gaseous CoCp(chd), name: (1,3-cyclohexadiene)(cyclopentadienyl)cobalt; binary-encounter-Bethe (BEB) theory on Hartree-Fock orbitals with an ωB97M-V threshold (remark: not checked against measurements; its ionization threshold is unsure); electron-impact TICS at 50 eV 25.0 Å²; electron-impact TICS at 70 eV 27.0 Å²; electron-impact TICS at 100 eV 26.9 Å²; electron-impact TICS at 200 eV 22.2 Å²; electron-impact TICS at 500 eV 13.5 Å²; electron-impact TICS at 1000 eV 8.35 Å²
clean β-Ga2O3(010), ordered monolayer of the amine C4H11N (R-NH2 → RNH2*, R = butyl), 1.46 molecules per nm², 1 per cell; BEEF-vdW on rev-vdW-DF2 geometries (remark: not checked against measurements; the uncoated surface has a lower, rebuilt form); ΔE_rxn per molecule (vs uncoated surface + gas, negative if favourable) -1.95 eV
hydroxylated wurtzite ZnO(10-10) (OH_t 3.0 nm⁻², OH_br 3.0 nm⁻², H2O 3.0 nm⁻²), O atom (in ClMoO2; bonded to Mo; one of 2 alike) of reacted MoO2Cl2 (split into ClHMoO3 (with OH from the slab, with no bond to the surface) and Cl (on Zn)), coverage 0.75 per nm²; r2SCAN on r2SCAN+rVV10 geometries (remark: other products may be lower; less sure, as electrons probably drifted into a level that the hole pulls down); net Bader charge of the core-ionized oxygen atom, core-hole charge included -0.50 e; gain in QTAIM electron population of the adsorbate due to the core hole (exaggerates the charge transfer) 0.30
adsorbate-free Ta (110) facet, B atom (in BH2; bonded to 2 H, and to 4 Ta of the surface) of the adsorbed product of the step BH3 → BH2* + H*, coverage 0.81 per nm²; RPBE ΔSCF on r2SCAN+rVV10 geometries (remark: not checked against measurements; the product may have lower forms); B 1s BE shift from B with 3 bonded H neighbors in BH3 vapor (WF of the adsorbate-free surface added) -5.49 eV
α-aluminum oxide in R-3c, complex of La on the Al site and Zr on the Al site, in its lowest form at each charge; DD-r2SCAN (remark: its two charges lie on unlike sites or axes; not checked against measurements); acceptor level (0/-1) above E_v 8.24 eV; pressure coefficient of ε(0/-1) − E_V 20 meV/GPa; pressure dependence of the (0/-1) level depth below E_C, d(E_C − E_T)/dP 31 meV/GPa
a single Au adatom at an A step (with a square microfacet) of Pt(111); transition-state theory on r2SCAN+rVV10 with PBEsol's prefactor (remark: this method missed its lab check on barriers; the slab's magnetism may be an artefact); per-path rate constant for interlayer hopping down the step at 25 °C 2.5e+09 s⁻¹; per-path rate constant for interlayer hopping down the step at 100 °C 8.4e+09 s⁻¹; per-path rate constant for interlayer hopping down the step at 250 °C 3.3e+10 s⁻¹
IGZO in P2/m, complex of a Ga antisite on the Zn site and Li on the Zn site, Ga and Zn ordered in rows, charge +1, spin 1/2, about C1 symmetry, nucleus: Ga with 5 O at 1.87 to 2.15 Å, part of the defect, 4.14 Å from the atom with the most spin; DD-PBE0 on HSE06 geometries (remark: the isotropic part lacks core polarization); A_iso(⁶⁹Ga) -2.58 MHz; b(⁶⁹Ga) (axial hf term, A∥ = a + 2b) 0.23 MHz
monoclinic hafnia, complex of In on the Hf site and a H interstitial, charge -1, spin 1/2, about C1 symmetry, nucleus: Hf with 7 O at 2.04 to 2.24 Å, 3.54 Å from the atom with the most spin; hybrid DFT (HSE06) (remark: hardly checked against measurements for such a metal; this charge is never the stable one; the orbital term is left out, and may be large; the isotropic part lacks core polarization); isotropic component of the ¹⁷⁷Hf hyperfine tensor 12.9 MHz; axial part (A∥ − A_iso)/2 of the ¹⁷⁷Hf hyperfine tensor -0.38 MHz
aqueous-phase rupture of the Ge–Si linkage in Ge(OH)3-SiH3, a cluster mimicking SiGe, by HF2⁻ in the presence of NH4⁺, 3 further explicit waters, etchant at 1 mol/L, its parts already together, associative path; ωB97M-V/SMD//B3LYP-D4 (remark: this method missed its lab check); electronic energy change on forming the reactant complex from the isolated reactants -51.3 kJ/mol; electronic energy of transition state 1 (germanium–fluorine bond formation) referenced to the infinitely separated reactants -22.8 kJ/mol; electronic energy of the intermediate adduct with respect to the isolated reactants -34.4 kJ/mol; electronic energy of TS2 (Ge–Si bond cleavage and 2 H transfers) relative to separated reactants 99.2 kJ/mol; electronic energy ΔE of the product complex referenced to the free reactants -49.8 kJ/mol
fourth intermediate in the aqueous cleavage of the Si-N bond of Si(NH2)F2-NHSiH3 (a cluster model of silicon nitride) by H2F3⁻, 3 further explicit waters, etchant at 1 mol/L, associative path; at this point: adduct; ωB97M-V/SMD//B3LYP-D4; Wiberg bond index of the Si–N bond to the leaving group 0.42; intrinsic atomic orbital (IAO) charge on the Si center 1.91 e; leaving-nitrogen IAO charge -0.93 e; Wiberg bond order (WBO) of the new silicon–oxygen bond 0.60
In-Ga-O in the amorphous phase (In:Ga at. ratio 1:2), O atom (bonded to 2 In and 1 Ga; to 1 In and 2 Ga without the defect; 2.57 Å from the defect) at an O vacancy holding one H (charge -1; as H on metal; the missing O was bonded to 3 Ga; nearest metals Ga at 1.9 Å, Ga at 2.2 Å, Ga at 2.5 Å, Ga at 2.5 Å and Ga at 2.9 Å); DFT (r2SCAN) (remark: not checked against measurements; a learned potential made the glass; metals trap two of the electrons, and in HSE06 such forms are almost never as stable as charge +1; includes a lasting rearrangement of the glass; without the cell's charged background, about 0.2 eV higher per unit of positive charge; with the core hole its sign may differ); initial-state contribution to the O 1s binding energy shift from the average over O atoms in the defect-free film -0.43 eV; defect-induced initial-state shift in the O 1s binding energy of the same atom -0.51 eV
Ta2AlC in P6_3/mmc, Au on the C site; RPBE on r2SCAN geometries (remark: not checked against measurements); defect formation energy of dissolved Au, carbon chemical potential from diamond, Au from its bulk 7.93 eV
β-Si3N4(0001) with 6.0 NH2 and 6.0 NH per nm², reaction N-H* + Al2Me6 → N-Al2Me5* + CH4 (first ligand exchange), 1.50 nm² cell; rev-vdW-DF2//r2SCAN+rVV10 (remark: r2SCAN+rVV10 missed its lab check on barriers; a lower path may exist); activation energy E_a measured from the adsorbed state 1.30 eV; relative energy of the TS (separated reactants = 0) 0.27 eV; reverse activation barrier E_a,r with respect to the adsorbed products 1.16 eV
the transition state in the aqueous oxidation of the Ge-H bond of Ge(GeH3)3-H (a cluster model of germanium) by peracetic acid with HF, 3 further explicit waters, etchant at 1 mol/L, its parts already together, one-step oxidation; at this point: Ge-O forms, H-O forms, Ge-H breaks and O-O breaks; B3LYP-D4/C-PCM; Ge–H_LG distance (LG: leaving group) 1.629 angstrom; magnitude of the imaginary frequency ν‡ 761 1/cm; bond-forming Ge–O distance 3.024 angstrom; angle θ between the incipient bond and the bond to the leaving group (LG) 8 degrees
amorphous 2:1:3 indium-gallium-zinc oxide, O atom (of a hydroxyl; neighbours Ga at 1.98 Å (which has 4 O), Zn at 2.25 Å (5 O), In at 2.29 Å (6 O); H at 0.975 Å; 0.97 Å from the defect) at interstitial H (charge +1; as a hydroxyl; nearest metals Ga at 2.4 Å, Zn at 2.6 Å, Zn at 2.7 Å, In at 2.7 Å and Ga at 3.0 Å); LAK on r2SCAN geometries (remark: such values missed their lab check; a learned potential made the glass); NQCC C_Q for ¹⁷O -6.55 MHz; quadrupolar asymmetry 0.68
one N atom on free-standing graphene with a 21.8° tilt boundary of pentagons and heptagons; r2SCAN+rVV10 (remark: r2SCAN+rVV10 missed the one such barrier measured; bonds of the sheet break open); transition-state energy for permeation relative to the free atom -1.06 eV; permeation transition-state energy relative to ½ N2 3.71 eV; E_TS for crossing the sheet vs an adatom on the pristine sheet -0.61 eV
reaction Ru(PhEt)(chd)* → Ru(chd)* + PhEt* on Ru(10-15) precovered with 11.8 H per nm², 1.69 nm² cell, PhEt: ethylbenzene, chd: 1,3-cyclohexadiene; harmonic transition-state theory on rev-vdW-DF2 (remark: this method missed its lab check on clean surfaces' barriers; the barrier may be too high, as the path starts above the reactants' lowest state; any barrier to entering the layer is left out; may be too fast, as any rise to the separated fragments isn't counted); log10(s_r) at 300 °C, with s_r the reactive sticking coefficient without blocking by the layer 0.0
reaction SiH3CH3* → CH3* + SiH3* on Si-terminated IrSi(011) (axes b < a < c) precovered with 4.4 PF3 per nm², 1.57 nm² cell; RPBE//rev-vdW-DF2; saddle-point energy with respect to the gaseous reactant 3.05 eV; change in apparent activation energy relative to the clean surface, both measured from the gas phase 1.16 eV
individual Al adatom on Ag(111) at +1.5% (tensile) in-plane biaxial strain; r2SCAN+rVV10; nearest-neighbour distance to Ag at the preferred adsorption site 2.56 angstrom; adatom z coordinate at its ground-state site, with the clean surface's topmost atom at z = 0 1.85 angstrom; Bader charge in the most favourable adsorption site 0.81 e; adatom spin moment magnitude (Hirshfeld) at the preferred adsorption site 0.00 μ_B; E(hcp) − E(fcc) 0.022 eV
amorphous SiO2 with 1.4 free OH per nm², etch step (*O)2SiF2 + HF(g) + NH3(g) → (*O)SiF3 + *OH + NH3(g) (HF breaking the Si-O back bond, with NH3 as the proton's relay; once the site has reacted with 1 HF), at the Si that starts bonded to F at 1.58, F at 1.58, O at 1.59 and O at 1.61 Å, whose 1.59 Å bond breaks, 1.45 nm² cell; HSE06-D3(BJ)//r2SCAN+rVV10 with a ωB97M-V cluster correction (remark: not checked against measurements; one patch of a glass that a learned potential made; one site of one small amorphous model; the surface is metastable, as it has a lower form); simultaneous adsorption energy of both reactant molecules (below zero when bound) -1.20 eV
Zn/Rh(111) (single adatom, B step, triangular microfacet); r2SCAN+rVV10 (remark: this method missed its lab check on barriers; the slab's magnetism may be an artefact); terrace hopping barrier, upper terrace 0.120 eV; energy barrier for hops parallel to the step, at its lower edge 0.337 eV; step-down diffusion barrier via the hopping mechanism, relative to the upper-edge site 0.435 eV; ES barrier for descent by hopping, E_saddle(step) − E_saddle(terrace) 0.352 eV; downhill exchange barrier at the step, from the upper edge 0.554 eV; Ehrlich–Schwoebel barrier for exchange (step-descent saddle energy minus terrace saddle energy) 0.472 eV
bromellite (beryllia), F on the O site, net spin 1 μB at charge -2 and 0 μB at charge -3, in a metastable form at charge -3; DFT (r2SCAN) (remark: one charge is never the lowest (negative U); such energies were too low in their lab check); vertical defect-to-conduction-band transition energy, initial charge -3 1.99 eV; vertical PL energy, valence band hole captured by the defect at q = -3 6.56 eV
reaction SiCl4* → SiCl3* + Cl* on Si-terminated PtSi(011) (axes b < a < c) precovered with 5.1 Cl per nm², 1.58 nm² cell; RPBE//rev-vdW-DF2 (remark: the barrier may be too high, as the path starts above the reactants' lowest state; the layer rearranges into a higher form than its reference, and a lower one may exist; the reactant is unbound in this method, so this means little); forward activation barrier from the adsorbed reactant 3.13 eV
tungsten in Im-3m, copper atoms randomly occupying tungsten lattice sites, 6.0 per 100 lattice sites, atoms at rest, averaged over directions; LDA + Kubo-Greenwood on PBEsol geometries (remark: spin-orbit coupling, which is left out, would probably raise it); residual electrical resistivity 38.1 μΩ·cm; residual resistivity per unit defect concentration 6.4 μΩ cm per % of sites